PBEsol run on europium gallium germanide (EuGaGe) (P63/mmc, #194) finished: net magnetic moment μ = 2.32 μB/atom
HISS run on intermetallic UPd2Ga3 (P6/mmm, #191) (remark: not the ground state) finished: net magnetic moment μ = 0.46 μB/atom
HSE06 run on Y5ScFe2O2 (Amm2) (remark: doubtful: the cell isn't fully relaxed) finished: net magnetic moment μ = 0.42 μB/atom
PBEsol run on CaFeOTe (P21/m, #11), biaxially strained by +2% in the (001) plane finished: net magnetic moment μ = 0.00 μB/atom
PBEsol run on YMnGe2 (Cmcm) (remark: not the ground state) finished: net magnetic moment μ = 0.53 μB/atom
LDA run on Zr2CrWN4 (C2/m) finished: net magnetic moment μ = 0.33 μB/atom
HSE06 run on intermetallic Re3Fe (P63/mmc, #194) (remark: doubtful) finished: net magnetic moment μ = 0.52 μB/atom
r2SCAN run on intermetallic Mn2Co3Al (Cmmm, #65) finished: net magnetic moment μ = 1.34 μB/atom
LDA (VWN) run on austenitic FeNi2Ga, up-up-down-down magnetic structure finished: net magnetic moment μ = 0.00 μB/atom [expt.: FeNi2Ga (orthorhombic martensite): saturation moment per atom = 0.792 μB (5 K)]
SCAN+rVV10 run on cobalt gallium germanide (Co2GaGe) (Fm-3m, #225) finished: net magnetic moment μ = 0.37 μB/atom
N12 run on intermetallic Ca2CrRh3 (R-3m, #166) finished: net magnetic moment μ = 0.00 μB/atom
PBEsol+SOC run on intermetallic TiFeNi2 (I4/mmm, #139), same cell size and shape as TiFePt2 (remark: doubtful) finished: net magnetic moment μ = 0.62 μB/atom
PBEsol run on intermetallic Ni7Al (Fm-3m, #225) finished: net magnetic moment μ = 0.33 μB/atom
r2SCAN run on manganese ruthenium arsenide (MnRu2As) (P4/mmm, #123), parallel spins finished: net magnetic moment μ = 0.94 μB/atom
PBEsol+SOC run on intermetallic PtPd3Ni4 (I4/mmm, #139) finished: net magnetic moment μ = 0.51 μB/atom
LDA run on NpAsTe (P4/nmm, #129), under uniaxial strain of +3% in the [001] direction finished: net magnetic moment μ = 1.19 μB/atom
PBEsol run on intermetallic Fe5Zn (P4/mmm, #123) (remark: doubtful) finished: net magnetic moment μ = 1.85 μB/atom
rVV10 run on platinum vanadium sulfide (Pt2VS6) (C2/m, #12), same cell size and shape as Pt2TaS6 finished: net magnetic moment μ = 0.11 μB/atom
PBEsol run on calcium nickel oxide (CaNi4O8) (R-3m, #166) finished: net magnetic moment μ = 0.14 μB/atom
PBE+U run on sodium lithium manganese oxide (Na3Li5MnO6) (Cmc21, #36) finished: net magnetic moment μ = 0.20 μB/atom
HSE06 run on Sr2FeAsO6 (I4/m), spins alternating (110) planes finished: net magnetic moment μ = 0.00 μB/atom
r2SCAN+SOC run on ZrCrSi4C6 (Pmm2, #25), under uniaxial strain of -3% in the [001] direction finished: net magnetic moment μ = 0.16 μB/atom
PBEsol run on magnesium manganese selenide (MgMnSe2) (P-4m2, #115), ε_biax = +2% in the (001) plane, all other strains zero finished: net magnetic moment μ = 1.25 μB/atom
r2SCAN+rVV10 run on LaNiO6Br (P312) (remark: not the ground state) finished: net magnetic moment μ = 0.22 μB/atom